Crystal  Symmetry  System  Theory  Shortest Ge···Ge pair distance d_min [angstrom]
Mo2W2Si6GeC9  Cm  distant pair  r2SCAN meta-GGA  5.996
Al7In4GeAs10Sb2  Cm  distant pair  r2SCAN meta-GGA  8.032